Calculated properties

[DFT-PBE] Ni3Pb2S2 (R-3m): enthalpy of formation = -0.33 eV/atom
[DFT-PBEsol] monoclinic Co₄HfZrSi₄ (#12): enthalpy of formation = -0.87 eV/atom
[DFT-PBE] trigonal K₂PbHfO₄ (#164) (remark: doubtful: it includes the strain energy of another functional's geometry): enthalpy of formation = -1.55 eV/atom
[DFT-PBE] orthorhombic Ti₂SiGe (#47): enthalpy of formation = -0.48 eV/atom
[PBE+U] orthorhombic SrV₂O₄ (#36): enthalpy of formation = -2.60 eV/atom
[LAK] ZrTi2N3 (C2/m), C2/m order (remark: doubtful: it includes the strain energy of another functional's geometry): enthalpy of formation = -1.77 eV/atom
[LAK] tetragonal Nb₂Ta₃ (#139) (remark: doubtful: it includes the strain energy of another functional's geometry): enthalpy of formation = 0.02 eV/atom
[DFT-PBE] trigonal HfMoCO (#156) (remark: doubtful: it includes the strain energy of another functional's geometry): enthalpy of formation = -0.96 eV/atom
[r²SCAN+rVV10] rhombohedral ZrSi₄C₃Ge₂ (#160) (remark: doubtful: it includes the strain energy of another functional's geometry): enthalpy of formation = 0.05 eV/atom
[DFT-r2SCAN] orthorhombic AsNbO₄ (#65) (remark: doubtful: it includes the strain energy of another functional's geometry): enthalpy of formation = -1.94 eV/atom
[DFT-PBE] hexagonal Mg₂MnCo (#185): enthalpy of formation = 0.17 eV/atom
[MACE-MPA-0 (machine-learned potential)] trigonal NbAlN (#157): enthalpy of formation = -0.65 eV/atom
[DFT (LDA)] trigonal Ge₂Ga₂Te₅ (#164): enthalpy of formation = -0.14 eV/atom
[DFT-PBE] B20 cobalt monogermanide: enthalpy of formation = -0.20 eV/atom
[PET-OMAD-S (machine-learned potential)] trigonal Lu₂ScIn₉ (#164): enthalpy of formation = -0.37 eV/atom
[DFT-PBE] rhombohedral CuFeMn₂O₆ (#146) (remark: doubtful: it includes the strain energy of another functional's geometry): enthalpy of formation = -1.38 eV/atom
[rev-vdW-DF2] MnPO3 (C2/m): enthalpy of formation = -1.71 eV/atom
[r²SCAN+D3(BJ)] monoclinic WMoS₂Se₂ (#6): enthalpy of formation = -0.85 eV/atom
[PBEsol+D3(BJ)] orthorhombic In₃Al₂B₃N₈ (#25) (remark: doubtful: it includes the strain energy of another functional's geometry): enthalpy of formation = -0.21 eV/atom
[DFT-PBE] cubic MnCoSb (#216): enthalpy of formation = -0.09 eV/atom
[DFT-PBEsol] Cu4Ti3Al (Im-3m): enthalpy of formation = -0.11 eV/atom
[DFT-r2SCAN] half-Heusler TaFeSb (F-43m): enthalpy of formation = -0.20 eV/atom
[MACE-MPA-0 (machine-learned potential)] orthorhombic HfNb₃Ge₄ (#59): enthalpy of formation = -0.29 eV/atom
[DFT-PBE] YLaAl2O6 (P-3m1): enthalpy of formation = -3.12 eV/atom
[PET-OMat-S (machine-learned potential)] tetragonal Ag₄AuNiSn₂ (#115): enthalpy of formation = -0.01 eV/atom
[SevenNet-l3i5 (machine-learned potential)] rhombohedral Ga₃AlO₆ (#146): enthalpy of formation = -2.11 eV/atom
[DFT (LDA)] tetragonal HgMg₂SeTe₂ (#119): enthalpy of formation = -0.72 eV/atom
[DFT (LDA)] monoclinic InGa₂AlS₆ (#8) (remark: doubtful: it includes the strain energy of another functional's geometry): enthalpy of formation = -0.76 eV/atom
[DFT-PBEsol] Cu3Au-type Ni₃Pt: enthalpy of formation = -0.07 eV/atom
[DFT-PBEsol] tetragonal CdZn₅P₄ (#111): enthalpy of formation = 0.06 eV/atom
[DFT-PBE] orthorhombic W₂Mo₂Ge₃Si₅ (#38): enthalpy of formation = -0.20 eV/atom
[DFT-PBEsol] orthorhombic Hf₂Ti₂AlN₅ (#44): enthalpy of formation = -1.70 eV/atom